First-principles data

With r²SCAN on r²SCAN+rVV10 geometries, we obtain for a surface Co atom (bonded to 9 Co, and to 2 C of the adsorbate; 0.2 Å above the adsorbate-free surface's top heavy atom) beside reacted AlEt3 (split into C4H10Al (on Co) and C2H5 (on Co)) on clean Co(0001) surface (adsorbed at an areal density of 1.19/nm²) (remark: other products may be lower) a ground-state QTAIM charge of Co of 0.15 e, a Bader charge of Co with the core hole (hole charge included) of 0.03 e, a site-resolved Co spin moment in the electronic ground state of 1.79 μ_B and a Co local magnetic moment (spin part, with core hole) of 0.46 μ_B.